DFT results

Calculations on vacancy-mediated Co diffusion in rhodium aluminide (RhAl) [#221] (substitutional on the Al site, paired with an Al vacancy, chemical potentials limited by the elemental phases or spontaneous vacancy formation, competing compounds neglected) with optB86b-vdW on r2SCAN geometries (remark: the same calculation in r2SCAN missed its lab check; diffusion in real samples may be far faster) yield an activation energy for diffusion including vacancy formation in the rhodium-rich limit of 2.59 eV and an activation energy for diffusion including vacancy formation in the aluminum-rich limit of 4.32 eV. Calculations on vacancy-mediated K diffusion in nickel monosilicide (NiSi) [#62] (Si-site species + V_Si pair, cell setting b < a < c, chemical-potential range cut off by elemental precipitation or spontaneous vacancies, stability against other compounds not imposed) with r2SCAN meta-GGA (remark: this method missed its lab check; an upper bound; diffusion in real samples may be far faster) yield an activation energy for diffusion including vacancy formation in the nickel-rich limit of 0.88 eV and an activation energy for diffusion including vacancy formation in the silicon-rich limit of 1.83 eV. Calculations on vacancy-mediated Rh diffusion in tantalum disilicide (TaSi2) [#180] (substitutional on the Ta site, paired with a Ta vacancy, chemical potentials limited by the elemental phases or spontaneous vacancy formation, competing compounds neglected) with PBEsol on r2SCAN geometries (remark: the same calculation in r2SCAN missed its lab check; an upper bound; a lower path may be missing; diffusion in real samples may be far faster) yield an activation energy for diffusion including vacancy formation in the tantalum-rich limit of 8.56 eV and an activation energy for diffusion including vacancy formation in the silicon-rich limit of 6.81 eV. Calculations on vacancy-mediated Sb diffusion in osmium (Os) [#194] (substituting for Os, as a complex with a vacant Os site) with PBEsol on r2SCAN geometries (remark: the same calculation in r2SCAN missed its lab check on differences between solutes) yield an intrinsic diffusion activation energy (equilibrium vacancies) of 6.01 eV and an activation energy of diffusion at a fixed vacancy concentration of 2.53 eV. Calculations on Sn migration by the vacancy mechanism in TiN [Fm-3m] (on N's site, paired with a vacancy of N, rich limits set by the pure elements or spontaneous vacancies, ignoring other compounds) with RPBE on r2SCAN geometries (remark: the same calculation in r2SCAN missed its lab check; diffusion in real samples may be far faster) yield an activation energy for diffusion including vacancy formation in the titanium-rich limit of 2.46 eV and an activation energy for diffusion including vacancy formation in the nitrogen-rich limit of 4.23 eV. Calculations on vacancy-mediated Fe diffusion in molybdenum monophosphide (MoP) [#187] (substitutional on the Mo site, paired with a Mo vacancy, chemical potentials limited by the elemental phases or spontaneous vacancy formation, competing compounds neglected) with PBEsol on r2SCAN geometries (remark: the same calculation in r2SCAN missed its lab check; diffusion in real samples may be far faster) yield an activation energy for diffusion including vacancy formation in the molybdenum-rich limit of 6.26 eV and an activation energy for diffusion including vacancy formation in the phosphorus-rich limit of 4.74 eV. Calculations on vacancy-mediated Si diffusion in zirconium(IV) carbide (ZrC) [#225] (substitutional on the C site, paired with a C vacancy, chemical potentials limited by the elemental phases or spontaneous vacancy formation, competing compounds neglected) with r2SCAN meta-GGA (remark: this method missed its lab check; diffusion in real samples may be far faster) yield an activation energy for diffusion including vacancy formation in the zirconium-rich limit of 2.53 eV and an activation energy for diffusion including vacancy formation in the carbon-rich limit of 3.67 eV. Calculations on vacancy-mediated Co diffusion in nickel disilicide (NiSi2) [#225] (substitutional on the Ni site, paired with a Ni vacancy, chemical potentials limited by the elemental phases or spontaneous vacancy formation, competing compounds neglected) with RPBE on r2SCAN geometries (remark: the same calculation in r2SCAN missed its lab check; an upper bound; diffusion in real samples may be far faster) yield an activation energy for diffusion including vacancy formation in the nickel-rich limit of 5.67 eV and an activation energy for diffusion including vacancy formation in the silicon-rich limit of 4.73 eV. Calculations on vacancy-mediated Sn diffusion in trinickel silicide (Ni3Si) [#221] (from Sn_Ni plus V_Ni, ground-state pair has Sn moved to the Si sublattice, rich-limit chemical potentials from the elements or vanishing vacancy formation energy, competing compounds neglected) with PBEsol on r2SCAN geometries (remark: the same calculation in r2SCAN missed its lab check; an upper bound; diffusion in real samples may be far faster) yield an activation energy for diffusion including vacancy formation in the nickel-rich limit of 2.42 eV and an activation energy for diffusion including vacancy formation in the silicon-rich limit of 1.72 eV. With PBEsol on r2SCAN geometries, we obtain for vacancy-mediated Ge diffusion in titanium monosilicide (TiSi) [#62] (Si-site substitution plus Si vacancy, b < c < a cell convention, element-rich limits at the elemental phases or spontaneous vacancy onset, ignoring other compounds) (remark: the same calculation in r2SCAN missed its lab check; diffusion in real samples may be far faster) an activation energy for diffusion including vacancy formation in the titanium-rich limit of 4.14 eV and an activation energy for diffusion including vacancy formation in the silicon-rich limit of 5.85 eV. Calculations on vacancy-mediated K diffusion in Ru2Al3 [#139] (substitutional on the Ru site, paired with a Ru vacancy, chemical potentials limited by the elemental phases or spontaneous vacancy formation, competing compounds neglected) with PBEsol on r2SCAN geometries (remark: the same calculation in r2SCAN missed its lab check; may not be converged with the cell's size; diffusion in real samples may be far faster) yield an activation energy for diffusion including vacancy formation in the ruthenium-rich limit of 4.70 eV and an activation energy for diffusion including vacancy formation in the aluminum-rich limit of 3.02 eV. Calculations on Ni migration by the vacancy mechanism in Ti2CN [I41/amd] (an ordered alloy, on Ti's site, paired with a vacancy of Ti) with PBEsol on r2SCAN geometries (remark: the same calculation in r2SCAN missed its lab check; diffusion in real samples may be far faster) yield a Q with thermal equilibrium vacancies (relative to bulk Ti) of 9.28 eV. With PBEsol on r2SCAN geometries, we obtain for vacancy-mediated Ca diffusion in tantalum(III) nitride (TaN) [#189] (substitutional on the Ta site, paired with a Ta vacancy, chemical potentials limited by the elemental phases or spontaneous vacancy formation, competing compounds neglected) (remark: the same calculation in r2SCAN missed its lab check; may not be converged with the cell's size; diffusion in real samples may be far faster) an activation energy for diffusion including vacancy formation in the tantalum-rich limit of 7.26 eV and an activation energy for diffusion including vacancy formation in the nitrogen-rich limit of 4.57 eV. With PBEsol on r2SCAN geometries, we obtain for vacancy-mediated In diffusion in Ta2AlC [#194] (substituting for Al, as a complex with a vacant Al site) (remark: the same calculation in r2SCAN missed its lab check; diffusion in real samples may be far faster) a Q with thermal equilibrium vacancies (relative to bulk Al) of 3.58 eV. Calculations on vacancy-mediated Ru diffusion in niobium disilicide (NbSi2) [#180] (substitutional on the Nb site, paired with a Nb vacancy, chemical potentials limited by the elemental phases or spontaneous vacancy formation, competing compounds neglected) with optB86b-vdW on r2SCAN geometries (remark: the same calculation in r2SCAN missed its lab check; an upper bound; diffusion in real samples may be far faster) yield an activation energy for diffusion including vacancy formation in the niobium-rich limit of 8.28 eV and an activation energy for diffusion including vacancy formation in the silicon-rich limit of 6.68 eV. With PBEsol on r2SCAN geometries, we obtain for vacancy-mediated Ir diffusion in tantalum heminitride (Ta2N) [#162] (substitutional on the Ta site, paired with a Ta vacancy, chemical potentials limited by the elemental phases or spontaneous vacancy formation, competing compounds neglected) (remark: the same calculation in r2SCAN missed its lab check; diffusion in real samples may be far faster) an activation energy for diffusion including vacancy formation in the tantalum-rich limit of 5.55 eV and an activation energy for diffusion including vacancy formation in the nitrogen-rich limit of 3.96 eV. Calculations on vacancy-mediated Mg diffusion in zirconium(III) nitride (ZrN) [#225] (substitutional on the Zr site, paired with a Zr vacancy, chemical potentials limited by the elemental phases or spontaneous vacancy formation, competing compounds neglected) with r2SCAN meta-GGA (remark: this method missed its lab check; diffusion in real samples may be far faster) yield an activation energy for diffusion including vacancy formation in the zirconium-rich limit of 6.31 eV and an activation energy for diffusion including vacancy formation in the nitrogen-rich limit of 4.09 eV. With r2SCAN meta-GGA, we obtain for vacancy-mediated Cd diffusion in TiTaN2 [#141] (ordered alloy, substitutional on the N site, paired with a N vacancy) (remark: this method missed its lab check; diffusion in real samples may be far faster) an activation energy of diffusion with equilibrium vacancies, referenced to N2 of 3.94 eV. With PBEsol on r2SCAN geometries, we obtain for vacancy-mediated Ni diffusion in cobalt disilicide (CoSi2) [#225] (from Ni_Si plus V_Si, ground-state pair has Ni moved to the Co sublattice, rich-limit chemical potentials from the elements or vanishing vacancy formation energy, competing compounds neglected) (remark: the same calculation in r2SCAN missed its lab check; an upper bound; a lower path may be missing; diffusion in real samples may be far faster) an activation energy for diffusion including vacancy formation in the cobalt-rich limit of 3.08 eV and an activation energy for diffusion including vacancy formation in the silicon-rich limit of 3.95 eV. With r2SCAN meta-GGA, we obtain for Bi migration by the vacancy mechanism in Ti5Si3 [P63/mcm] (on Ti's site, paired with a vacancy of Ti, rich limits set by the pure elements or spontaneous vacancies, ignoring other compounds) (remark: this method missed its lab check; diffusion in real samples may be far faster) an activation energy for diffusion including vacancy formation in the titanium-rich limit of 4.92 eV and an activation energy for diffusion including vacancy formation in the silicon-rich limit of 3.62 eV. Calculations on vacancy-mediated Ga diffusion in Nb4N3 [#139] (substitutional on the Nb site, paired with a Nb vacancy, chemical potentials limited by the elemental phases or spontaneous vacancy formation, competing compounds neglected) with optB86b-vdW on r2SCAN geometries (remark: the same calculation in r2SCAN missed its lab check; diffusion in real samples may be far faster) yield an activation energy for diffusion including vacancy formation in the niobium-rich limit of 5.22 eV and an activation energy for diffusion including vacancy formation in the nitrogen-rich limit of 3.21 eV. Calculations on vacancy-mediated Ir diffusion in rhodium monosilicide (RhSi) [#62] (Rh-site species + V_Rh pair, cell setting b < a < c, chemical-potential range cut off by elemental precipitation or spontaneous vacancies, stability against other compounds not imposed) with optB86b-vdW on r2SCAN geometries (remark: the same calculation in r2SCAN missed its lab check; diffusion in real samples may be far faster) yield an activation energy for diffusion including vacancy formation in the rhodium-rich limit of 5.45 eV and an activation energy for diffusion including vacancy formation in the silicon-rich limit of 3.88 eV. Calculations on vacancy-mediated Ir diffusion in nickel monoaluminide (NiAl) [#221] (substitutional on the Ni site, paired with a Ni vacancy, chemical potentials limited by the elemental phases or spontaneous vacancy formation, competing compounds neglected) with RPBE on r2SCAN geometries (remark: the same calculation in r2SCAN missed its lab check; diffusion in real samples may be far faster) yield an activation energy for diffusion including vacancy formation in the nickel-rich limit of 4.12 eV and an activation energy for diffusion including vacancy formation in the aluminum-rich limit of 3.08 eV. With optB86b-vdW on r2SCAN geometries, we obtain for vacancy-mediated Co diffusion in ScAl [#221] (substitutional on the Al site, paired with an Al vacancy, chemical potentials limited by the elemental phases or spontaneous vacancy formation, competing compounds neglected) (remark: the same calculation in r2SCAN missed its lab check; the whole cell distorts, so it may depend on the cell's size; an upper bound; diffusion in real samples may be far faster) an activation energy for diffusion including vacancy formation in the scandium-rich limit of 2.81 eV and an activation energy for diffusion including vacancy formation in the aluminum-rich limit of 3.76 eV.